When an iridium-on-rhodium substitution in Co3 Rh1 Si4 (No. 146) (biaxially strained by +1.6% in the (0001) plane ({111} in cubic notation), substituted fraction 1/4) is calculated with GGA-PBE, the energy of substitution is 0.28 eV.
We ran MEAM (force field) on the fcc Ir(110) surface (8.2 Å thick film) and found that its surface energy γ is 3.06 J m⁻².
We ran PBE+D3(BJ) on neutral antisite indium on the tellurium sublattice (next to 3 In) in Ga1 In3 Se2 Te2 (No. 156) (32-atom supercell, referenced to the pure elements) (remark: doubtful) and found that its E_form is 1.67 eV.
We ran HSE06@PBE on a 2D sheet of Mo1 S2 Te2 W1 (No. 8) (number of layers: 1) and found that its calculated minimum direct energy gap is 1.739 eV.
We ran MACE-MPA-0 (machine-learned potential) on ordered Mg0.8Zn0.2O (No. 71) (remark: without LO-TO splitting) and found that its highest optical phonon frequency at Γ is 564 cm-1.
When the Cu1 Mn2 Sn1(100) surface (No. 40) (8.6 Å thick film) is calculated with DFT-LDA (remark: doubtful: it includes the strain energy of another functional's geometry), the surface energy γ is 1.49 J m⁻².
When the Ni1 Pd1(11-20) surface (No. 166) (6.7 Å thick film) is calculated with GGA-PBEsol, the work function φ is 4.39 eV.
When Br2 Cs2 I4 Pb1 Sn1 (No. 47) is calculated with revPBE+D3(BJ), the hole effective mass (harmonic mean over directions) is 0.066 m0.